HSE06 run on BaNiZn (space group P-6m2) finished: calculated band gap Eg = 0.0 eV
TASK run on TaVW2 (space group Imm2), at the lattice parameters of TaNbW2 finished: average DOS within approximately ±0.2 eV of the Fermi level = 0.827 states/eV per atom, mean carrier speed at the Fermi energy = 4.539 10⁵ m/s